formula	system	method	remark	shortest edge length of the pseudo-cubic unit cell [angstrom]	median of the three pseudocubic lattice parameters [angstrom]	longest pseudocubic axis [angstrom]
monoclinic (P21/c) Hf0.5Zr0.5O2	clamped to the polar phase's (011) plane at -3% biaxial strain, in its own lowest orientation, one quasi-random Hf16Zr16O64 cell	DFT-LDA	not checked against measurements	5.042	5.116	5.336